Calculated properties

With DFT (r2SCAN), we obtain for hexagonal La$_3$P$_5$Ti (P6$_3$/mcm) a K$_0$ of 80 GPa.
Calculations on tetragonal Al$_6$Mn$_6$NbSi$_8$ (I4/mmm) with DFT (r2SCAN) yield a K$_0$ of 185 GPa.
Calculations on kagome CoSn with DFT (r2SCAN) yield a K$_0$ of 111 GPa.
Calculations on hexagonal Al$_7$Mn$_6$Pd$_5$ (P$\bar{6}$2m) with DFT (r2SCAN) yield a K$_0$ of 122 GPa.
Calculations on tetragonal As$_2$Be$_2$Mn$_2$Te$_{10}$Zn$_9$ (P4$_2$/nmc) with r²SCAN+rVV10 yield a K$_0$ of 56 GPa.
With r²SCAN+U, we obtain for monoclinic CrO$_6$OsSr$_2$ (C2/m) a K$_0$ of 150 GPa.
With r²SCAN+rVV10, we obtain for Cu4Y3ErGe4 (Pm) a K$_0$ of 90 GPa.
With DFT (r2SCAN), we obtain for tetragonal Co$_2$SiO$_4$ (cobalt orthosilicate) (I$\bar{4}$2d) a K$_0$ of 138 GPa. In the lab, Co2SiO4 (phase not stated) shows a bulk modulus of 148.2 GPa (300 K, adiabatic, isotropic average).
Calculations on Cs8Pb3Sn2S4 (P1) with r²SCAN+rVV10 yield a K$_0$ of 13 GPa.
With r²SCAN+U, we obtain for CsCr2OsO6 (P63/mcm) a K$_0$ of 55 GPa.
Calculations on rhombohedral AgNbO$_6$SrTi (R3) with DFT (r2SCAN) yield a K$_0$ of 145 GPa.
Calculations on rhombohedral BiSeTeTl (R$\bar{3}$m) with r²SCAN+rVV10 yield a K$_0$ of 39 GPa.
Calculations on Cd2O(OH)F (C2/m) with r²SCAN+rVV10 yield a K$_0$ of 68 GPa.
Calculations on monoclinic As$_3$Be$_2$PSn$_2$ (C2) with r²SCAN+rVV10 yield a K$_0$ of 73 GPa.
Calculations on tetragonal As$_2$CrMn$_2$O$_2$Sr$_2$ (I4/mmm) with DFT (r2SCAN) yield a K$_0$ of 71 GPa.
Calculations on InVO3 (Pm-3m) with DFT (r2SCAN) yield a K$_0$ of 204 GPa.
Calculations on tetragonal Cu$_3$Ga$_5$Mn$_8$ (P4/mmm) with DFT (r2SCAN) yield a K$_0$ of 102 GPa.
With DFT (r2SCAN), we obtain for orthorhombic Ru$_3$Si$_2$V (Cmcm) a K$_0$ of 276 GPa.
With DFT (r2SCAN), we obtain for trigonal Fe$_5$Sn (P$\bar{3}$m1) a K$_0$ of 148 GPa.
Calculations on orthorhombic Co$_{17}$Ge$_4$La$_2$MnSi$_4$ (Fmmm) with DFT (r2SCAN) yield a K$_0$ of 168 GPa.
With r²SCAN+U, we obtain for Fe8Ti3O18 (Cm) a K$_0$ of 104 GPa.
With DFT (r2SCAN), we obtain for TaMoFe4GaGe (P4/mmm) a K$_0$ of 176 GPa.
With DFT (r2SCAN), we obtain for ErCoGe (Pnma) a K$_0$ of 101 GPa.
With r²SCAN+rVV10, we obtain for monoclinic Cr$_2$I$_2$SSe (P2$_1$/m) a K$_0$ of 29 GPa.
Calculations on orthorhombic GeSc$_3$ (Cmcm) with DFT (r2SCAN) yield a K$_0$ of 72 GPa.
With DFT (r2SCAN), we obtain for trigonal MnO$_2$ (manganese dioxide) (P$\bar{3}$1m) a K$_0$ of 250 GPa. Measurements on MnO2 (phase not stated) find a bulk modulus of 340 GPa (polycrystal, adiabatic, Birch-Murnaghan fit, initial density 4.31 g/cm3, shock-wave Hugoniot).
With r²SCAN+rVV10, we obtain for orthorhombic AsAuMg (Pnma) a K$_0$ of 88 GPa.
Calculations on Mn3Ti3C (Fd-3m) with DFT (r2SCAN) yield a K$_0$ of 89 GPa.
Calculations on tetragonal AlCo$_6$Zn (P4/mmm) with DFT (r2SCAN) yield a K$_0$ of 181 GPa.
Calculations on orthorhombic As$_3$Ta$_5$W (Pnnm) with DFT (r2SCAN) yield a K$_0$ of 214 GPa.
Calculations on trigonal As$_4$I$_2$O$_{12}$Sr$_3$ (P$\bar{3}$) with r²SCAN+rVV10 yield a K$_0$ of 48 GPa.
Calculations on Zr4W2Re7 (R-3m) with DFT (r2SCAN) yield a K$_0$ of 265 GPa.